* TiMo4In (F-43m): r2SCAN meta-GGA ρ 8.816 g/cm3, mean nearest-neighbor separation 2.774 Å, a 7.439 Å, average nearest-neighbor distance at the 6-coordinate Mo site 2.630 Å
* SrNi2P2 (I4/mmm), +2.4% biaxial strain in the (110) plane, other dimensions held: WC calculated bandgap energy 0.0 eV; vs experiment: unstrained SrNi2P2 (phase not stated): band gap = 0 eV (a metal, no gap)
* Rb3CoH6 (Fm-3m), +2.4% (111) biaxial strain: HSE06 hybrid DFT calculated E_g^dir 4.391 eV, median of the optical transition energies 8.122 eV, energy relative to the unstrained structure 2.298 meV atom⁻¹, average in-plane stress (σ_xx + σ_yy)/2 (tensile > 0) 1.022 GPa
* H2GaCl5 (P1): DFT-LDA (remark: doubtful: it includes the strain energy of another functional's geometry) formation energy per atom -1.0 eV atom⁻¹
* FeCo4Pt (P6/mmm): DFT (PBEsol) volume 11 A^3/atom
* Y2Cu2S5 (P42/m): DFT (PBEsol) ρ 4.418 g/cm3, mean nearest-neighbor separation 2.426 Å, a 7.391 Å, unit-cell parameter c 6.402 Å, average nearest-neighbor distance at the 8-coordinate Y site 2.837 Å
* La3CP (Cmcm): optB88-vdW density of states within about 0.2 eV of the Fermi energy 0.923 states/eV per atom
* TiPtPb (F-43m): DFT (PBEsol) bulk modulus B_0 137 GPa
* ordered Sc0.5In0.5N (P3m1), -3.6% [0001] uniaxial strain: r2SCAN meta-GGA volume 15 A^3/atom
* ZrNbGe2 (P-6m2), at 5 GPa: DFT-LDA volume 18 A^3/atom
* Sr4PBiS (I4mm), at 3 GPa: HSE06 hybrid DFT a 5.285 Å, unit-cell parameter c 16.42 Å, ρ 4.507 g/cm3, mean nearest-neighbor separation 2.870 Å, minimum first-shell distance around S 2.657 Å, longest S–X distance (X = first-shell neighbor) 3.003 Å
* LaCuGe (P-6m2), +1.5% biaxial strain in the (0001) plane: DFT (PBEsol) (remark: without LO-TO splitting) highest Γ-point phonon frequency 207 cm^-1
* Mg4SSe2Te (C2): N12 strong-absorption edge at α = 10 × 10⁴ cm⁻¹ 3.850 eV, reflectance at 589 nm 17.32 %, refractive index at 589 nm 2.426, imaginary refractive index (589 nm) 0.000, refractive index at 193 nm 2.139, imaginary refractive index (193 nm) 1.901
* Ti4FeCo3 (I4/mmm), I4/mmm order with 50% unlike pairs: PET-OMat-S (machine-learned potential) volume 13 A^3/atom
* LuCoGa5 (P4/mmm), -1.6% [110] uniaxial strain: DFT (PBEsol) volume 16 A^3/atom
* ordered PbSe0.5Te0.5, free-standing 2D crystal: HSE06 hybrid DFT calculated bandgap energy 1.4 eV